Calculated properties

Calculations on NbNiPd in I4mm, no. 107 with SCAN+rVV10 yield a theoretical electronic band gap of 0.0 eV.

Calculations on GaAl4P2As3 in Imm2 with HSE yield a theoretical minimum direct band gap of 2.229 eV.